When InBiSb₂Ga₂Te₉ (space group Cm, No. 8) is calculated with SOGGA (remark: doubtful: it includes the strain energy of another functional's geometry), the Bi₂Sb₂Ga₂Te₉–In₂Sb₂Ga₂Te₉ mixing energy (C2/m endmembers as reference) is 2.494 meV/atom. When the Y₂PtAs₂(10-10) surface (space group P6₃mc, No. 186) (slab thickness = 14.7 Å) is calculated with HSE06, the vacuum work function is 3.35 eV. We ran PBEsol on a film, in (10-10) orientation, of MgZrAl (thickness ≈ 14 Å, indices referred to the ordered cell, In substituted for the outermost Al) (remark: doubtful: the average over energy may be far from the value at the Fermi level itself, and can even change the other way) and found that its density of electronic states g(E) within roughly 0.2 eV on either side of the Fermi level is 0.806 states/eV per atom. When a neutral vacancy on the silicon sublattice (site 1 of 3) in PtNi₂Si₃ (space group R3m, No. 160) (relative to the pure elements, supercell of 24 atoms) is calculated with N12 (remark: doubtful: it includes the strain energy of another functional's geometry), the E_form is 2.77 eV. We ran optB86b-vdW on a sulfur dopant on a selenium site in kesterite-type MgCu₂SnSe₄ (1 out of 16) and found that its computed HOMO-LUMO energy gap ΔE_HL is 0.000 eV. We ran HSE06 on the (100) surface of RbKMgH4 (space group I4mm) (8.1 Å film) and found that its E_vac − E_CBM is 0.72 eV. We ran r2SCAN+rVV10 on Ti₄CoCu₃ (space group P4mm, No. 99) and found that its density of electronic states g(E) within roughly 0.4 eV on either side of the Fermi level is 0.847 states/eV per atom. When Mn5Ni (space group P-62m) is calculated with MEAM (force field), the average volume per atom is 12.2 Å³/atom. We ran r2SCAN+rVV10 on the Sr₂FeTaO₆(010) surface (space group P2₁/c, No. 14) (slab thickness = 11.2 Å) (remark: not the ground state) and found that its magnetic moment per atom is 0.50 μB per atom. We ran r2SCAN on the MgLaZn(10-10) surface (space group P-62m, No. 189) (slab thickness = 12.7 Å) and found that its surface formation energy is 1.05 J/m2. When the USi(010) surface (space group Pnma, No. 62) (slab thickness = 7.0 Å) is calculated with LDA, the density of electronic states g(E) within roughly 0.2 eV on either side of the Fermi level is 2.410 states/eV per atom, the spin polarization near the Fermi level is 10.45 % and the highest spin magnetic moment among all atomic sites is 0.458 μ_B. We ran r2SCAN+SOC on Sr8Cu7Pd (space group Amm2) (close pair) (remark: doubtful: it includes the strain energy of another functional's geometry) and found that its pair interaction energy E_int (negative values indicate attraction) is 0.222 eV. When a zirconium dopant on a tantalum site (next to 10 Co and 2 Rh) in Ta₃RhCo₈ (space group P2/m, No. 10) (1 out of 6) is calculated with PET-OMAD-S (machine-learned potential), the substitutional energy is 0.20 eV. We ran LDA on K₄Li₂AlGaP₄ (space group I222, No. 23) and found that its average volume per atom is 21.6 Å³/atom. When the CaMgSb(100) surface (space group I4/mmm, No. 139) (slab thickness = 8.8 Å) is calculated with r2SCAN, the surface formation energy is 0.84 J/m2. When a vanadium dopant on an aluminum site in rhombohedral perovskite BiAlO₃ (12.5% V doping) is calculated with B3PW91 (remark: doubtful: the run may have ended in a false, metastable or unconverged electronic or spin state), the computed maximum gap around the Fermi energy is 1.368 eV and the computed HOMO-LUMO energy gap ΔE_HL is 0.000 eV. We ran HSE06 on a neutral Sb vacancy (site 2 of 3) in Ga3AlAsSb3 (space group P1) (32-atom cell, from the pure elements) (remark: doubtful: it includes the strain energy of another functional's geometry) and found that its E_form is 3.42 eV. When the Ti₂WNi(110) surface (space group P4/mmm, No. 123) (slab thickness = 6.6 Å) is calculated with LDA, the density of electronic states g(E) within roughly 0.2 eV on either side of the Fermi level is 1.412 states/eV per atom. We ran SevenNet-l3i5 (machine-learned potential) on Li2TeF6 (space group P312) and found that its bulk modulus is 33 GPa. In experiments on ZnS (cubic, F-43m), the electron affinity is 3.9 eV (298 K). When the (11-20) surface of 15R-ZnS (space group R3m) (7.6 Å film) is calculated with PBEsol, the E_vac − E_CBM is 3.52 eV. We ran r2SCAN on Hf₆GeAs₂ (space group P-62m, No. 189) and found that its density of electronic states g(E) within roughly 0.2 eV on either side of the Fermi level is 0.319 states/eV per atom. We ran r2SCAN+SOC on Ti3W2Zn (space group P4/mmm) and found that its density of electronic states g(E) within roughly 0.2 eV on either side of the Fermi level is 1.127 states/eV per atom. We ran HSE06 on the antifluorite Li₂O(311) surface (slab thickness = 9.7 Å) and found that its ionisation energy is 5.08 eV. We ran HSE06 on Ni₇AgB₄ (space group Amm2, No. 38) (dopants far apart) and found that its density of electronic states g(E) within roughly 0.4 eV on either side of the Fermi level is 0.337 states/eV per atom.